Computed values

At the DFT-r2SCAN level, HfTa2NbC4 (P2/m) (+1.5% shear strain between [010] and [001]) (remark: doubtful: a label or description may not fit the structure that was computed) shows a smallest first-neighbour distance of hafnium of 2.270 angstrom and a maximum first-shell bond length around hafnium of 2.290 angstrom. According to DFT-r2SCAN, HfTaC2 (Cm) has a smallest first-neighbour distance of hafnium of 2.266 angstrom and a maximum first-shell bond length around hafnium of 2.304 angstrom. According to DFT-PBE, monoclinic Hf2 O8 Ti1 Zr1 (C2/m, #12) has a smallest first-neighbour distance of hafnium of 2.066 angstrom and a maximum first-shell bond length around hafnium of 2.101 angstrom. According to DFT-PBE, monoclinic Hf5 N7 Zr2 (C2/m, #12) has a smallest first-neighbour distance of hafnium of 2.249 angstrom and a maximum first-shell bond length around hafnium of 2.294 angstrom.